When Nb substituting for Sb in Cu3SbSe4 (space group I-42m) (1 in 4) is calculated with vdW-DF3-opt1, the density of states within about 0.4 eV of the Fermi level is 0.373 states/eV per atom.
When rhombohedral Ca2SnBiO6 (space group R3) is calculated with r²SCAN+SOC, the density of states within about 0.4 eV of the Fermi level is 0.207 states/eV per atom.
When yttrium-site tantalum in cubic YPdZn4 (space group F-43m) (1/4 substitution) is calculated with GGA-PBEsol, the density of states within about 0.4 eV of the Fermi level is 0.465 states/eV per atom.
We ran r²SCAN on a neutral niobium-on-aluminum antisite defect (next to 2 Al, 4 Cu, 3 Nb and 3 Ta) in orthorhombic TaNbCu2Al2 (space group Amm2) (calculated in a cell of 36 atoms) (remark: doubtful: the average over energy may be far from the value at the Fermi level itself, and can even change the other way) and found that its density of states within about 0.4 eV of the Fermi level is 0.618 states/eV per atom.
We ran GGA-PBEsol on oxygen-site nitrogen (3-fold site) in rhombohedral NaRuBi2O6 (space group R3) (1/18 substitution) and found that its density of states within about 0.4 eV of the Fermi level is 0.442 states/eV per atom.
We ran r²SCAN-L on a neutral hafnium-on-vanadium antisite defect in rhombohedral Hf2V3Rh (space group R-3m) (calculated in a cell of 24 atoms) and found that its density of states within about 0.4 eV of the Fermi level is 0.925 states/eV per atom.
We ran vdW-DF3-opt1 on La2Pt3AuSi4 (space group P-4m2) and found that its density of states within about 0.4 eV of the Fermi level is 0.445 states/eV per atom.
We ran HSE on niobium-site titanium (site 3 of 5) in orthorhombic TaNb12Sb3 (space group Pmmm) (8.33% Ti substitution) and found that its density of states within about 0.4 eV of the Fermi level is 0.635 states/eV per atom.
We ran GGA-PBEsol on carbon-site silicon (next to 1 Al and 3 W) in trigonal WAlC2 (space group P3m1) (1/18 substitution) and found that its density of states within about 0.4 eV of the Fermi level is 0.332 states/eV per atom.
When a neutral vacancy on the mercury sublattice in hexagonal CaHg2 (space group P6/mmm) (calculated in a cell of 36 atoms) is calculated with TM, the density of states within about 0.4 eV of the Fermi level is 0.534 states/eV per atom.
When magnesium-site indium (site 2 of 3) in tetragonal BaMg6Ag2 (space group P4/mmm) (2.08% In substitution) is calculated with LDA, the density of states within about 0.4 eV of the Fermi level is 0.487 states/eV per atom.
We ran SCAN+rVV10 on ruthenium-site lead in CsCl-type RuSi (space group Pm-3m) (25% Pb substitution) and found that its density of states within about 0.4 eV of the Fermi level is 0.380 states/eV per atom.
When monoclinic Hf2InTe4 (space group P2/m) is calculated with vdW-DF-C09, the density of states within about 0.4 eV of the Fermi level is 0.445 states/eV per atom.
When a neutral vacancy on the zinc sublattice in hexagonal Sc3Cu2Zn3 (space group P-62m) (calculated in a cell of 24 atoms) is calculated with r²SCAN+D3(BJ)-ATM, the density of states within about 0.4 eV of the Fermi level is 0.715 states/eV per atom.
We ran GGA-PBEsol on Sn substituting for Zr (6-fold site) in Zr3AlN2 (space group P63/mmc) (1 in 24) (remark: doubtful: the cell's symmetry or starting geometry may have kept it from a lower structure) and found that its density of states within about 0.4 eV of the Fermi level is 0.455 states/eV per atom.
We ran r²SCAN+D3(BJ)-ATM on Al substituting for Mo (next to 5 Se and 1 Te) in NbMo3Se7Te (space group P1) (1 in 6) and found that its density of states within about 0.4 eV of the Fermi level is 0.497 states/eV per atom.
We ran LDA on tellurium-site iodine in cubic MoCu3Te4 (space group P-43m) (1/16 substitution) and found that its density of states within about 0.4 eV of the Fermi level is 0.731 states/eV per atom.
We ran r²SCAN on tetragonal Y2Au3Al4Sn (space group P-4m2) and found that its density of states within about 0.4 eV of the Fermi level is 0.289 states/eV per atom.
When molybdenum-site hafnium in Cr3Si-type Mo3Sn (1/24 substitution) is calculated with rev-vdW-DF2, the density of states within about 0.4 eV of the Fermi level is 0.552 states/eV per atom.
We ran r²SCAN on a neutral vacancy on the vanadium sublattice (site 1 of 2) in hexagonal V4C2PS (space group P-6m2) (calculated in a cell of 32 atoms) and found that its density of states within about 0.4 eV of the Fermi level is 0.513 states/eV per atom.
When Ge substituting for Sn (site 2 of 3) in La2PdCu3Sn4 (space group C222) (1 in 12) is calculated with r²SCAN, the density of states within about 0.4 eV of the Fermi level is 0.417 states/eV per atom.
When indium-site mercury (10-fold site) in hexagonal BaRh2In9 (space group P6/mmm) (1/18 substitution) is calculated with HSE, the density of states within about 0.4 eV of the Fermi level is 0.207 states/eV per atom.
When a substitutional lutetium dopant in body-centered cubic V (1/32 substitution) is calculated with GGA-PBEsol, the density of states within about 0.4 eV of the Fermi level is 1.593 states/eV per atom.
When S substituting for Te in NiTe (space group R3m) (1 in 15) is calculated with r²SCAN+SOC, the density of states within about 0.4 eV of the Fermi level is 0.530 states/eV per atom.